Calculated properties

Calculations on F substituting for Te in rock-salt PbTe with r²SCAN+rVV10 with HSE06 band edges yield a transition level above valence band (+1/-1) of 1.02 eV and a transition level below conduction band (+1/-1) of 0.13 eV.
Calculations on Nb substituting for Zr in Zr3Sn2Se8 (zirconium tin selenide) in C2/m, no. 12 (site multiplicity 4, Wyckoff letter h, frac. coords 0 0.26 0.5) with r²SCAN+rVV10 with HSE06 band edges yield a unpaired electrons (charge +1) of 0.00, a unpaired electrons (charge 0) of 1 and a unpaired electrons (charge -1) of 2.